1. lithium aluminum silicide (Li6AlSi) [#166]: PBE volumetric mass density 1.30 g/cm3, energy of cohesion 2.40 eV per atom, N(EF) 0.24 per eV per atom
2. intermetallic HfTi2Mo2 [#166]: PBE volumetric mass density 8.91 g/cm3, formation energy ΔEcp relative to the most competing phases 8 meV per atom, energy of cohesion 6.01 eV per atom, N(EF) 1.26 per eV per atom
3. CrPSe3 [C2/m]: PBE volumetric mass density 4.19 g/cm3, formation energy ΔEcp relative to the most competing phases 56 meV per atom, energy of cohesion 3.37 eV per atom, N(EF) 0.30 per eV per atom
4. zirconium chloride (ZrCl2) [#12]: r2SCAN+D4 volumetric mass density 3.99 g/cm3, formation energy ΔEcp relative to the most competing phases 126 meV per atom, N(EF) 0.06 per eV per atom
5. rubidium gold bromide (RbAuBr4) [#15]: r2SCAN+rVV10 volumetric mass density 5.11 g/cm3, energy of cohesion 2.62 eV per atom [experiment: RbAuBr4 (phase not stated): density 4.92 g/cm³ (pycnometry)]
6. RhAgP2Se6 [#13]: r2SCAN+rVV10 volumetric mass density 5.39 g/cm3, energy of cohesion 3.52 eV per atom
7. LiRuRhSb [P4/nmm], no spin: r2SCAN volumetric mass density 9.61 g/cm3, energy of cohesion 4.38 eV per atom, N(EF) 0.39 per eV per atom
8. intermetallic KZnBi [#194]: PBE volumetric mass density 4.94 g/cm3, formation energy ΔEcp relative to the most competing phases -32 meV per atom, energy of cohesion 1.80 eV per atom, N(EF) 0.027 per eV per atom
9. thallium bismuth oxide (TlBiO2) [#15]: r2SCAN volumetric mass density 8.43 g/cm3, energy of cohesion 3.56 eV per atom
10. intermetallic CaAuGa [#62]: r2SCAN volumetric mass density 8.01 g/cm3, energy of cohesion 3.55 eV per atom, N(EF) 0.41 per eV per atom
11. intermetallic LiCa3Sn2 [#26]: PBE volumetric mass density 3.47 g/cm3, formation energy ΔEcp relative to the most competing phases 53 meV per atom, energy of cohesion 2.84 eV per atom, N(EF) 0.75 per eV per atom
12. CsSrCl3 [Cmcm]: PBE volumetric mass density 3.03 g/cm3, formation energy ΔEcp relative to the most competing phases 13 meV per atom, energy of cohesion 3.67 eV per atom